First-principles data

When Nb2TeSe5 in #6 is calculated with r²SCAN+D3(BJ), the E_form is -0.7 eV per atom.